According to HSE06 ΔSCF, a Si atom (bonded to 2 N at 1.80 to 1.88 Å and 2 Si at 2.40 to 2.51 Å; 1.6 Å from the defect's centre; 1.5 Å into the amorphous Si4O5N2 from the interface) at an N vacancy (charge 0; spin moment 1 μB; 1.6 Å into the amorphous Si4O5N2 from the interface) in a stack of Si(001)–Si$_{4}$O$_{5}$N$_{2}$ interface (remark: atoms' shifts narrowly missed their lab check; one small model of the interface; the mean of any spin-split line; the carrier is trapped on other atoms nearby; the frozen core made Si's shifts 12% too large in test molecules; includes this model's interface dipole) has a core-level Si 2p binding-energy shift (relative to the mean line inside the Si without the defect) of 2.29 eV.
According to r²SCAN+rVV10, ZnEt2 adsorbed on Ge(111), with one H on each top Ge atom (adsorbed without dissociation, 0.80/nm²) has a deformation energy of the surface of 0.01 eV, a deformation energy of the adsorbate of 0.02 eV, an interaction energy of the deformed adsorbate and surface of -0.45 eV and a nonlocal dispersion term of the adsorption energy of -0.30 eV.
According to r²SCAN on HSE06 geometries, Mo on a lattice site in diamond (C) (charge 0, spin 1, about Td symmetry, nucleus: C with 4 C at 1.52 to 1.54 Å, 5.07 Å from the atom with the most spin, mean of 12 alike) has a net spin on the atom (in its Voronoi cell) of 0.001 electrons.
At the r²SCAN level, Hf_Si near the o-phase Hf$_{0.5}$Zr$_{0.5}$O$_{2}$(100)/amorphous SiO$_{2}$ heterointerface (1.2 Å into the amorphous SiO2 from interface 2, at a site bonded to 4 O, Fermi level at the VBM of orthorhombic Hf0.5Zr0.5O2, against hcp Hf and Si) (remark: one site in one model; not checked against measurements) shows a formation energy (charge 0) of -1.92 eV.
At the transition-state theory with Eckart tunneling on PW6B95-D3(BJ)//ωB97X-D3(BJ) level, the gas-phase protolysis TaH2Cp2(OH) + H2O → TaHCp2(OH)2 + H2 (remark: the same calculation in ωB97M-V missed its lab check on rates; part of the path wasn't followed, so the barrier may be higher) shows a log10 of the rate constant in cm³ molecule⁻¹ s⁻¹ (100 °C, high-pressure limit) of -27.5, a log10 of the rate constant in cm³ molecule⁻¹ s⁻¹ (200 °C, high-pressure limit) of -24.6, a log10 of the rate constant in cm³ molecule⁻¹ s⁻¹ (300 °C, high-pressure limit) of -22.6 and a log10 of the rate constant in cm³ molecule⁻¹ s⁻¹ (400 °C, high-pressure limit) of -21.2.
At the r²SCAN level, an O atom (bonded to 3 In and 1 Ga; 2.70 Å from the defect) at an O vacancy holding one H (charge +1; as H on metal; the missing O was bonded to 1 In and 2 Ga; nearest metals Ga at 1.8 Å, Ga at 2.0 Å, In at 2.6 Å, In at 3.3 Å and In at 3.3 Å) in amorphous oxide of In and Ga in the atomic ratio 2:1 (remark: such values missed their lab check; a learned potential made the glass) shows a quadrupole coupling C_Q of ¹⁷O of -1.65 MHz and a field-gradient asymmetry η of 0.53.
At the HSE level, Ir on Zr's site in monoclinic ZrO2 (space group P21/c) (net spin 0 μB at charge -1 and 1 μB at charge -2) (remark: a lower electronic state was found; one charge is never the lowest (negative U); one vibration describes it poorly; such values missed their lab check) shows a Huang Rhys factor (charge -1, from the geometry of charge -2) of 110, an effective phonon energy (charge -1, along the -1/-2 configuration coordinate) of 26 meV and an effective phonon energy (charge -2, along the -1/-2 configuration coordinate) of 17 meV.
According to HSE, N substituting for C complexed with antisite C on the Si sublattice in 4H-SiC (4H polytype, charge 0, spin 1/2, on the hexagonal site of C and the quasi-cubic site of Si, about Cs symmetry, nucleus: C with 4 Si at 1.88 to 1.90 Å, 4.41 Å from the atom with the most spin) has a principal ¹³C hyperfine value (smallest in size) of 15.8 MHz, a principal ¹³C hyperfine value (middle in size) of 16.0 MHz, a principal ¹³C hyperfine value (largest in size) of 21.2 MHz and a core-polarization part of the isotropic ¹³C hyperfine coupling of -1.45 MHz.
At the r²SCAN-D4//ωB97X-D3(BJ) level, the product complex for the gas-phase ligand-exchange reaction WH(CH$_{3}$)$_{5}$ + BH$_{3}$ → WH$_{2}$(CH$_{3}$)$_{4}$ + BH$_{2}$CH$_{3}$ (spin multiplicity 1) (remark: not checked against measurements) shows an enthalpy at 298 K relative to the separated reactants of -158.4 kJ/mol.
At the DD-r²SCAN level, a vacancy on the N sublattice complexed with Ge substituting for Al in AlN (net magnetization 1 μB (q = +1), 0 μB (q = 0)) shows a transition level above valence band (+1/0) of 4.04 eV and a transition level below conduction band (+1/0) of 2.61 eV.
At the optB88-vdW//rev-vdW-DF2 level, the reaction CH3CH2OH* → CH2CH2OH* + H* on Ru(0001) precovered with 2.0 CH2CHCHCH2 per nm² (1.02 nm² cell) (remark: the same calculation in rev-vdW-DF2 missed its lab check on clean surfaces' barriers) shows an activation barrier from the adsorbed reactant of 0.89 eV and a reverse activation barrier from the separately adsorbed products of 0.90 eV.
According to r²SCAN with HSE06 band edges, Mg substituting for Al in ordered Ga$_{0.875}$Al$_{0.125}$As (space group F$\bar{4}$3m) (ordered alloy, chemical potentials referenced to the elemental phases) (remark: not checked against measurements) has a formation energy with Fermi level in mid gap of 0.32 eV and a most stable charge with Fermi level in mid gap of -1 e.
According to LAK on r²SCAN geometries, BAs (space group F-43m) doped with Zn to 1.1×10²¹ cm⁻³ (3.12% substitution of B) (neutral dopants in a periodic supercell, undoped r2SCAN lattice parameters, without SOC) (remark: not checked against measurements) has a shift on doping of the lowest level into which the valence band edge splits of -0.982 eV, a spectral weight of the lowest level into which the valence band edge splits of 14 %, a shift on doping of the second-lowest level into which the valence band edge splits of 0.270 eV and a spectral weight of the second-lowest level into which the valence band edge splits of 83 %.
According to rev-vdW-DF2, AsH$_{3}$ adsorbate on the clean (110) surface of tantalum (coverage 0.81 per nm², reacted: split into As (on Ta) and 3 × H (on Ta), 3 As-H bonds opened) has a shortest bond from adsorbate As to surface Ta of 2.55 Å.
At the r²SCAN level, an In atom (bonded to 4 O and 1 H; to 5 O without the defect; 1.89 Å from the defect) at interstitial H (charge -1; as H on metal; nearest metals Zn at 1.6 Å, In at 1.9 Å, Ga at 3.4 Å, Zn at 3.5 Å and Zn at 3.5 Å) in amorphous In-Ga-Zn oxide (In:Ga:Zn = 2:1:2) (remark: such values missed their lab check, which had only other elements; a learned potential made the glass; usually not the lowest form at this charge) shows a quadrupole coupling C_Q of ¹¹⁵In of -209 MHz and a field-gradient asymmetry η of 0.88.
At the r²SCAN-D4/SMD//B3LYP-D4 level, the aqueous cleavage of the Si-O bond of Si(CH=CH2)(CH3)2-OSiH3 (a cluster model of a silylated oxide or low-k film) by water (helped by H3PO4) (explicit solvation by 3 further H2O, 1 mol dm⁻³ etchant, by an associative mechanism) (remark: this method missed its lab check) shows a Gibbs energy of the reactant complex relative to the separated reactants (25 °C) of 16.1 kJ/mol, a Gibbs energy of the first transition state relative to the separated reactants (Si-O forms and 2 H transfers, 25 °C) of 102.2 kJ/mol, a Gibbs energy of the intermediate relative to the separated reactants (adduct, 25 °C) of 102.6 kJ/mol and a Gibbs energy of the product complex relative to the separated reactants (25 °C) of 27.8 kJ/mol.
At the RPBE on r²SCAN geometries level, Li migration by the vacancy mechanism in ZrB2 (space group P6/mmm) (on Zr's site, paired with a vacancy of Zr) (remark: the same calculation in r2SCAN missed its lab check; may not be converged with the cell's size; a lower, disordered structure isn't counted) shows an activation energy of diffusion at a fixed vacancy concentration of 4.77 eV.
According to r²SCAN ΔSCF on r²SCAN+rVV10 geometries, a C atom (in C6H18HfN3; bonded to 3 H and N; C-N 1.47 Å; one of 5 alike) of reacted HfCp(NMe2)3 (split into C6H18HfN3 (on Si and Ti) and C5H5 (on Ti)) on TiSi$_{2}$(001) (Strukturbericht C54, clean surface) (adsorbed at an areal density of 0.64/nm²) (remark: its lab check passed, but had no case like this; the thin slab distorts; the surface is metastable, as it has a lower form; other products may be lower) has a core-level C 1s binding energy (from the Fermi level, calibrated to one measured line) of 285.57 eV.
According to HISS, Ti substituting for Ge in quartz-type GeO$_{2}$ (net magnetization 1 μB (q = +1), 0 μB (q = 0)) (remark: the same atoms are lower as another defect; this method missed its lab check) has a transition level above valence band (+1/0) of 0.86 eV and a transition level below conduction band (+1/0) of 6.05 eV.
At the spin-polarized r²SCAN+rVV10 on geometries relaxed without spin level, a shorted capacitor of polar (Pca21) Hf0.5Zr0.5O2 (001) between Zr-ended ZrB2(0001) electrodes (8 cation planes thick, ordered alloy, AlB2-type ZrB2 strained to fit the film, abrupt single-domain model, polarization counted from cubic fluorite, polarized from bottom to top, with one O moved from the film's outermost layer into the electrode at the top interface, one per 79 Å², neutral cell) (remark: the same calculation in r2SCAN+rVV10 missed its lab check; the moved atom left the layer that it was put in; the film became distorted at an interface) shows an energy to move that O into the electrode of 0.13 eV.
At the ωB97M-V/C-PCM//B3LYP-D4 level, aqueous Si-O scission with F⁻ as the etching species (Si(OSiH$_{3}$)F$_{2}$-OSiH$_{3}$ cluster for SiO$_{2}$) (explicit solvation by 4 further H2O, 1 mol dm⁻³ etchant, by an associative mechanism) (remark: this method missed its lab check; in ωB97M-V/SMD it lies below a neighboring minimum, so is no barrier from that side) shows a Gibbs energy of the fourth transition state relative to the separated reactants (Si-O breaks, 25 °C) of 20.9 kJ/mol.
According to r²SCAN with a full core hole, an O atom (of a hydroxyl; neighbours In at 2.15 Å (which has 6 O), In at 2.25 Å (6 O), In at 2.27 Å (6 O); H at 0.992 Å; 0.99 Å from the defect) at interstitial H (charge +1; as a hydroxyl; nearest metals In at 2.6 Å, In at 2.6 Å, In at 2.6 Å, In at 2.7 Å and In at 2.8 Å) in In$_{2}$O$_{3}$ with an amorphous structure (remark: such values missed their lab check; a learned potential made the glass) has a shift of the onset of the O K-edge absorption (relative to the same atom without the defect) of 2.17 eV and a shift of the centroid of the O K-edge absorption (relative to the same atom without the defect) of 1.20 eV.
At the r²SCAN+rVV10 level, a surface Mo atom (bonded to 10 Mo, and to Ni and C of the adsorbate; 0.1 Å above the adsorbate-free surface's top heavy atom) beside reacted NiCp2 (split into C10H9Ni (on Mo) and H (on Mo)) on bare Mo(110) slab (adsorbed at an areal density of 0.89/nm²) (remark: other products may be lower) shows a shortest bond length Mo-Mo of 2.63 Å, a longest bond length Mo-Mo of 3.43 Å, a bond length Mo-Ni (to the adsorbate) of 2.43 Å and a bond length Mo-C (to the adsorbate) of 2.63 Å.
According to r²SCAN with HSE06 band edges, C substituting for Bi in Aurivillius-phase Ta$_{2}$Bi$_{2}$SrO$_{9}$ (space group Cmc2$_{1}$) (Δμ$_{i}$ = 0 for all elements, relative to the elemental phases) (remark: not checked against measurements) has a formation energy with Fermi level in mid gap of 0.93 eV and a most stable charge with Fermi level in mid gap of 1 e.